Calculated properties

gas-phase reaction CoCp(CO) + B(OH)(OSiH3)2 → CoH(OB(OSiH3)2)Cp(CO), second reactant: a molecular model of boron's hydroxyl; surface modeled: silica | ωB97X-D3(BJ) | Hirshfeld charge on the Co in the first reactant: 0.15 e | H-O distance (reacting bond in the second reactant): 0.96 Å | H-O Mayer bond order (reacting bond in the second reactant): 0.91
Sn in place of one Al atom 2.3 Å below the Al-terminated θ-CuAl2(001) surface | r2SCAN+rVV10 on rescaled rev-vdW-DF2 geometries (remark: the same calculation in rev-vdW-DF2 missed its lab check on pure metals) | substitution energy (Sn taken from solid α-Sn, Al returned to solid Al): 0.97 eV | segregation energy (from the like site 4.7 Å deep, negative if this site is favored): 0.07 eV
a-InGaZnO4 at a low density of 4.75 g/cm³, O atom (bonded to 1 In, 1 Ga and 1 Zn at 1.85 to 2.07 Å), pristine structure from quench run 7 | r2SCAN with semicore states (remark: such values missed their lab check; a learned potential made the glass) | quadrupole coupling C_Q of ¹⁷O: -4.69 MHz
a free-standing (101) film of 6 cation layers cut from tetragonal (P42/nmc) HfO2, indexed on a 3.6 × 3.6 × 5.2 Å cell, bare, doped with 1 Zr for Hf per 45 Å² cell, dopants in the middle layers | r2SCAN+rVV10 (remark: not checked against measurements; the doped film is only metastable) | mean effective coordination number of Zr: 6.9 | mean bond length of Zr: 2.161 Å | mean Bader charge of Zr: 2.70 e | mean change in the bond vectors far from the dopants: 0.00 Å
wurtzite polymorph of ZnO missing 2.08% of its lattice oxygen with the resulting vacancies uncompensated, Zn48O47 supercell, cell shape and volume relaxed to zero stress | DFT (LDA) (remark: not checked against measurements) | lattice constant a: 3.177 Å | lattice constant c: 5.136 Å
N at the coincidence interface of Cu(111) with β-Si3N4(0001), one solute atom per 0.50 nm², matched at 9:1 surface cells, rotated by 0°, Si3N4 strained by -0.3% and -0.3% | DFT-PBEsol (remark: the same calculation in r2SCAN missed its lab check; an idealized interface, with no sites tried inside the Si3N4; the conductor would break within itself first; the fracture surfaces are metastable) | Rice-Wang change in the work of separation per solute atom (negative if embrittling) (solute on the Cu fracture surface): 0.35 eV
gaseous SeO(OH), name: hydroxooxoselenium | PBE0-D3(BJ)//ωB97X-D3(BJ) (remark: not checked against measurements) | vertical ionization energy: 9.31 eV | adiabatic ionization energy: 9.13 eV | vertical electron affinity: 0.99 eV | adiabatic electron affinity: 1.32 eV | anion vertical detachment energy: 1.52 eV
NbPSe (Immm), r2SCAN structure, axes a < b < c | r2SCAN + Boltzmann transport with a constant mean free path (remark: this method missed its lab check; so anisotropic that a polycrystal's value can lie far from the mean) | apparent carrier density from the size of the mean Hall coefficient at 295 K: 1.44 ×10²² cm⁻³ | Hall mobility at 295 K per nm of mean free path: 1.79 cm²/(V s)
bare W(110) surface, reaction C6H13S* → C6H12 + SH* at a full inhibitor layer of hexanethiol (bound by HexSH → C6H13S* + ½ H2; 6.1 per nm²), simulation cell cross-section 1.48 nm² | r2SCAN+rVV10 (remark: the reference surface relaxed to a lower form; the saddle may be that of another motion) | Bader charge of the reacting S atom at the transition state: -0.85 e | Bader charge of the reacting H atom at the transition state: 0.15 e
one P atom on free-standing monolayer h-BN with a divacancy, atom at the site where it lands | r2SCAN+rVV10 (remark: bonds of the sheet break open) | distance from the sheet's mid-plane: 0.00 Å | Bader charge of P: 0.93 e | magnetic moment in the PAW sphere of P: 0.20 μB | shortest distance from the guest P to the sheet's N: 1.81 Å | shortest distance from the guest P to the sheet's B: 1.96 Å | largest displacement of an atom of the sheet: 0.53 Å
MgAl2O4 glass, reaction Al-O + H2O → Al-OH + H-O of one molecule with one Al-O bond, breaking one 1.83 Å bond, chosen for its low saddle-point energy, between an attacked Al with 4 O ligands and a leaving O linking 3 Al at 112° and 131° to the bond | transition-state theory on r2SCAN+rVV10 (remark: not checked against measurements; a learned potential made the glass; other bonds change too; the search is unsure in glasses with a metal; no tunnelling or back reaction) | log10 of the rate constant in s⁻¹ (once the molecule is beside the bond, 400 °C): 12.7 | log10 of the rate constant in s⁻¹ (once the molecule is beside the bond, 900 °C): 12.9
monoclinic P21/c Hf0.5Zr0.5O2 with 6.25% cation-site La doping and 1.56% of O sites vacant for charge compensation, epitaxially strained to the (111) plane of the polar phase at -3% biaxial strain, in its own lowest-energy orientation, single Hf15Zr15La2O63 SQS | r2SCAN+rVV10 | effective coordination number of La: 5.8 | mean bond length of La: 2.351 Å | effective coordination number of Hf: 6.5 | mean bond length of Hf: 2.114 Å | effective coordination number of Zr: 6.5 | mean bond length of Zr: 2.125 Å